Computed values

When the As_Si-Fᵢ associate in 4H-SiC (4H polytype, 0 charge state, Si site with 4 C neighbors at 1.88–1.89 Å) is calculated with r²SCAN (remark: such values missed their lab check), the initial-state shift in C 1s core-electron binding energy (ΔCEBE) from its perfect-crystal value, for a single atom 3.0 Å from the defect center is 0.91 eV, the initial-state shift in Si 2p core-electron binding energy (ΔCEBE) from its perfect-crystal value, for a single atom 3.1 Å from the defect center is 0.12 eV, the initial-state C 1s BE shift vs. the perfect crystal (avg. of 2 atoms, 3.3 Å from defect center) is -0.46 eV, the initial-state shift in Si 2p core-electron binding energy (ΔCEBE) from its perfect-crystal value, for a single atom 4.0 Å from the defect center is 0.16 eV and the initial-state shift in Si 2p core-electron binding energy (ΔCEBE) from its perfect-crystal value, for a single atom 4.6 Å from the defect center is -0.25 eV.